First-principles data

| Formula | Space group | System | Functional | Remark | Result |
|---|---|---|---|---|---|
| cubic Y2O3 | Ia-3 | Pd on Y's site, on the 8a site with 6 O neighbours at a mean 2.28 Å | DD-RSH-CAM | less sure for a partly filled d or f shell; a charge may not be stable; the host's gap may be too wide | E(+1/0) - E_VBM 2.83 eV; E_CBM - E(+1/0) 4.25 eV; E(0/-1) - E_VBM 2.94 eV; E_CBM - E(0/-1) 4.14 eV |
| clean (111) surface of copper | - | inhibitor layer of butylamine (bound by BuNH2 → C4H10N* + ½ H2), simulation cell cross-section 1.48 nm² | rev-vdW-DF2//r2SCAN+rVV10 | r2SCAN+rVV10 missed its lab check on layers' densities and losses | mean reaction energy of the molecules added between 4 and 4.7 per nm² 0.02 eV; mean reaction energy of the molecules added between 4.7 and 5.4 per nm² 0.10 eV |
| aqueous reaction Si(OCH3)3(CH=CH2) + H2O → Si(OH)(OCH3)2(CH=CH2) + CH3OH | - | un-ionized molecules at 1 M in pure water, without explicit solvation | r2SCAN-D4/SMD//B3LYP-D4 | checked against only a few measurements | Δ_rG(25 °C) -9.0 kJ/mol |
| reaction Co(EtCp)2* + H* → Co(EtCp)* + EtCpH* on Si-terminated CoSi2(111) | - | EtCpH: 1-ethylcyclopentadiene | harmonic transition-state theory on RPBE//rev-vdW-DF2 | the path may rise further; only an estimate, as no saddle converged | base-10 logarithm of the per-site forward rate constant in s⁻¹ at 200 °C and unit coverages -11.0; base-10 logarithm of the per-site forward rate constant in s⁻¹ at 300 °C and unit coverages -6.7; base-10 logarithm of the per-site forward rate constant in s⁻¹ at 400 °C and unit coverages -3.7; common logarithm of the rate constant of the back reaction in s⁻¹ per site, at 300 °C and unit coverages -9.3 |
| hydroxylated monoclinic HfO2(-111), with 2.3 terminal OH and 2.3 bridging OH per nm² | - | intact adsorbed HfCp(NMe2)3, coverage 0.76 per nm² | r2SCAN on r2SCAN+rVV10 geometries | - | vacuum-level shift upon adsorption (vs. the adsorbate-free surface) -1.01 eV |
| clean (110) surface of tungsten | - | full inhibitor layer of acetic acid (bound by AcOH → C2H3O2* + ½ H2), inhibitor coverage 7.4 nm⁻² (molecules), 1.48 nm² cell | r2SCAN+rVV10 | - | average length of the O–W bonds anchoring the molecules to the surface 2.08 Å; mean Bader charge summed over the atoms of a molecule's largest adsorbed fragment -0.70 e; inhibitor-induced change in the dipole moment of the cell, relative to the uninhibited surface, positive if its positive end points away from the surface 1.73 e Å |
| the gas-phase reaction Ir(nacnac)3 → Ir(nacnac)2 + nacnac | - | nacnac: N,N'-dimethyl-2,4-pentanediiminato | ωB97M(2)//PBE0-D3(BJ) | not checked against measurements | DH_298 (bond dissociation enthalpy) 382.5 kJ/mol |
| clean (0001) surface of ruthenium | - | reaction HfCp(NMe2)3 → C11H22HfN3* + H* (by C-H scission; HfCp(NMe2)3 = (cyclopentadienyl)tris(dimethylamido)hafnium) at a full inhibitor layer of N,N-dimethylaniline (bound by PhNMe2 → C8H10N* + ½ H2; 1.9 per nm²), surface cell area 1.57 nm², p = 10 Pa | transition-state theory on optB88-vdW//r2SCAN+rVV10 | not checked against measurements; a product has no bond to the surface, and might desorb; with estimated vibrations | base-10 logarithm of the reverse rate coefficient in s⁻¹ at 250 °C 7.9 |